CuZn4(TeO3)4Cl2 (P-1) by r2SCAN+U → net magnetization 0.04 μB/atom
FeCo2 (C2/m, #12) by r2SCAN → net magnetization 2.21 μB/atom
WOCl3 (P42/mnm, #136) by r2SCAN+U+rVV10 → net magnetization 0.00 μB/atom
LuCo3 (R-3m, #166) by r2SCAN → net magnetization 1.06 μB/atom
V3InC (Cmcm, #63) by r2SCAN → net magnetization 0.00 μB/atom
Cs2UCl4F2 (P-1, #2) by r2SCAN+U → net magnetization 0.22 μB/atom
Ti3Mn2RuSi3 (Amm2) by r2SCAN → net magnetization 0.03 μB/atom
Zr2FePt9 (P4/mmm) by r2SCAN → net magnetization 0.00 μB/atom